Simulation summary

Task: estimate the r²SCAN+rVV10 result for a neutral missing Co atom in CoI3 (space group C2/m) (32-atom cell, I-rich) (remark: doubtful: the reference from which the result counts may be unsound).
Answer: ΔEf 0.4 eV

Task: estimate the LDA result for substitutional Cl on the Se site (site 2 of 2) in SeS (space group P2_12_12_1) (1 in 16) (remark: doubtful: it includes the strain energy of another functional's geometry).
Answer: ΔE_sub 0.2 eV

Task: estimate the r2SCAN result for ScGaSi2O7 (space group C2).
Answer: volume 11 Å³/atom

Q: What does HSE06 give for substitutional Zn on the Ga site in Cr6GaGe (space group Pm-3) (1 in 4)?
A: The electronic DOS in a window of about ±0.4 eV centered on the Fermi energy is 0.551 states/eV per atom.

Q: What does BEEF-vdW give for substitutional Fe on the Co site (next to 9 Co and 3 Cu) in Co3Ni3Cu (space group R3m) (8.33% Fe)?
A: The electronic DOS in a window of about ±0.4 eV centered on the Fermi energy is 1.074 states/eV per atom, the spin polarization around the Fermi energy is -61.56 %, the total spin moment ms of the cell is 26.49 Bohr magnetons and the largest local spin magnetic moment μ_spin is 2.490 Bohr magnetons.

Q: What does r²SCAN+rVV10 give for Mn3Ru2CoAs3(010) (space group Amm2) (22.0 Å film) (remark: doubtful: it includes the strain energy of another functional's geometry)?
A: The specific surface energy is 1.8 J/m^2.

Q: What does HSE06 give for substitutional Rh on the Co site in TaRuCoPt (space group Pmmm) (1 in 8)?
A: The ΔE_sub is -1.4 eV.

Q: What does r2SCAN give for a neutral Rh vacancy in Mg3TiRh4 (space group P4/mmm) (32-atom cell, from the pure elements)?
A: The ΔEf is 2.0 eV.

Task: estimate the PBEsol result for neutral antisite Te on the Mn sublattice in a sheet of TaMnTe2 (32-atom cell, from the pure elements).
Answer: ΔEf 2.0 eV

Task: estimate the vdW-DF3-opt1 result for HfIrRhSn (space group I-4m2) (remark: doubtful: the average over energy may be far from the value at the Fermi level itself, and can even change the other way).
Answer: electronic DOS in a window of about ±0.4 eV centered on the Fermi energy 0.515 states/eV per atom

Q: What does MACE-MPA-0 (machine-learned potential) give for Mg3Tl2Ga3 (space group C2/m)?
A: The volume is 23 Å³/atom.

Q: What does r²SCAN+D3(BJ)-ATM give for AgCuHgSiS4 (space group I-4)?
A: The calculated band-gap energy is 0.7 eV.

Task: estimate the HSE06+D3 result for Bi3SbS2Se2Te2 (space group Pm).
Answer: average nearest-neighbor distance around Sb (CN = 6) 2.942 Å and average nearest-neighbor distance around Bi (CN = 6) 2.949 Å

Q: What does PBEsol give for YFeGe2(11-20) (space group R-3m) (6.0 Å film) (remark: not the ground state)?
A: The electron work function is 4.1 eV.

Q: What does BEEF-vdW give for NiZnAl4(110) (space group I4_1/amd) (10.2 Å film)?
A: The electron work function is 4.6 eV.

Q: What does PBEsol give for Pt4Cu3AgBi8 (space group P-3m1)?
A: The volume is 22 Å³/atom.

Task: estimate the HSE06 result for substitutional S on the O site (next to 2 Al and 2 Ga) in CuGa3Al2O8 (space group Imm2) (1 in 16).
Answer: calculated max. energy gap near EF 1.142 eV and calculated E_gap (HOMO-LUMO) 1.142 eV

Q: What does r²SCAN+SOC give for a neutral native Sb interstitial in Pt12AuSb3 (space group P4/mmm) (32-atom cell) (remark: doubtful: the cell's symmetry or starting geometry may have kept it from a lower structure)?
A: The electronic DOS in a window of about ±0.4 eV centered on the Fermi energy is 0.584 states/eV per atom.

Task: estimate the HSE06 result for La2Sc2Ge2N (space group I4/mmm).
Answer: calculated band-gap energy 0.0 eV

Task: estimate the rVV10 result for a freestanding sheet of VSn2S5Se (space group Cm) (1 layer) (remark: doubtful).
Answer: ionization potential (IP) 6.1 eV

Task: estimate the GAM result for WIr(110) (space group P4/mmm) (11.7 Å film).
Answer: electron work function 4.6 eV

Q: What does vdW-DF-cx give for the (11-20) surface of CoCu2Al3 (space group P3m1) (6.8 Å film)?
A: The magnetic moment is 0.1 μB per atom.

Task: estimate the r2SCAN result for BaCo6As4 (space group I4/mmm) (remark: without LO-TO splitting).
Answer: ω_max(Γ) 315 cm^-1

Q: What does optPBE-vdW give for substitutional Na on the Zr site (14-fold site) in Zr3Pt5 (space group P4/mmm) (1 in 12)?
A: The electronic DOS in a window of about ±0.4 eV centered on the Fermi energy is 0.509 states/eV per atom.

Q: What does SevenNet-l3i5 (machine-learned potential) give for Au substituting for Ir in TiIr2Al8 (space group Immm) (1 in 6)?
A: The ΔE_sub is 2.2 eV.

Task: estimate the HSE06 result for LuFe2Si2 (space group I4/mmm).
Answer: electronic DOS in a window of about ±0.4 eV centered on the Fermi energy 0.534 states/eV per atom

Q: What does HSE06 give for Ti substituting for Hf in HfNbZn2 (space group P4/mmm) (1 in 8)?
A: The ΔE_sub is 0.0 eV.

Q: What does HSE06 give for substitutional As on the Si site in CaCo2SiGe (space group I4mm) (1 in 5)?
A: The electronic DOS in a window of about ±0.4 eV centered on the Fermi energy is 0.244 states/eV per atom.

Q: What does r²SCAN+SOC give for Tl2SeI4(101) (space group I4/mmm) (17.6 Å film)?
A: The electron affinity χ is 3.9 eV.

Task: estimate the r²SCAN-L result for MgGeN2(010) (space group P2_1/c) (9.8 Å film).
Answer: ionization potential (IP) 5.4 eV

Task: estimate the vdW-DF3-opt2 result for Hf3Ti3Ge2Si(10-10) (space group P-62m) (12.1 Å film).
Answer: calculated band-gap energy 0.0 eV

Q: What does vdW-DF give for a neutral missing Cd atom (site 1 of 4) in Cd4ZnTe5 (space group Cm) (30-atom cell, from the pure elements) (remark: doubtful: it includes the strain energy of another functional's geometry)?
A: The ΔEf is 1.6 eV.